First-principles data

RbCuO in I4/mmm, Cd substituting for Cu, 1 in 12 / DFT-LDA (remark: doubtful: it includes the strain energy of another functional's geometry) / substitution energy 1.2 eV
Ag2Te2Se in P-1, Pb_Ag defect (next to 3 Ag and 5 Te), 1 in 12 / DFT (PBEsol) / substitution energy 0.3 eV
Ba3SrTa2O9 in P-3m1, S substituting for O (6-fold site), 1 in 27 / SOGGA (remark: doubtful: it includes the strain energy of another functional's geometry) / substitution energy 2.6 eV
Sr2AlNbO6 in Fm-3m, Ir substituting for Al, 1 in 4 / vdW-DF-cx (remark: doubtful: it includes the strain energy of another functional's geometry) / substitution energy 6.6 eV
In2GaP3 in Pmn21, Zn_Ga defect, 1 in 4 / DFT (PBEsol) / substitution energy 0.9 eV
Sc2GeSb2Te7 in P-3m1, As_Te defect (next to 3 Sc), 1 in 21 / r2SCAN+rVV10 (remark: doubtful) / substitution energy 1.3 eV
Nb4O5 in P42/nmc, Mg substituting for Nb, 1 in 16 / r2SCAN+SOC (remark: doubtful: it includes the strain energy of another functional's geometry) / substitution energy 0.2 eV
Sc3Rh2In3 in P-62m, Zn_In defect, 1 in 9 / rev-vdW-DF2 (remark: doubtful: it includes the strain energy of another functional's geometry) / substitution energy 0.3 eV
BaTiO3 in Amm2, Lu substituting for Ba, 1 in 8 / PET-OMat-S (machine-learned potential) / substitution energy -0.4 eV
In3SeF7, Br substituting for F (site 1 of 3) in a sheet, 1 in 21 / HSE06 hybrid DFT / substitution energy 1.7 eV
lithium aluminum molybdate (LiAlMo2O8) in P-1, W_Mo defect (site 1 of 2), 1 in 8 / HSE06 hybrid DFT (remark: doubtful: two programs disagree under PBEsol) / substitution energy -0.7 eV
Ba4Rh2Ag in I-42d, Pt_Ag defect, 1 in 4 / r2SCAN+D3(BJ)+SOC (remark: doubtful: it includes the strain energy of another functional's geometry) / substitution energy -1.1 eV
Ta3Nb2VC6 in P3m1, Sc_Ta defect (site 2 of 3), 1 in 12 / DFT (PBEsol) / substitution energy -0.8 eV
K2YSbSe4 in P2/m, I substituting for Se (next to 1 Sb and 2 Y), 1 in 16 / HSE06 hybrid DFT (remark: doubtful: it includes the strain energy of another functional's geometry) / substitution energy 1.2 eV
Pd2AgTe4 in Fd-3m, Na substituting for Ag, 1 in 8 / DFT (PBEsol) (remark: doubtful) / substitution energy -0.6 eV
cubic indium nitride, Nb_In defect, 1 in 16 / SOGGA / substitution energy -1.5 eV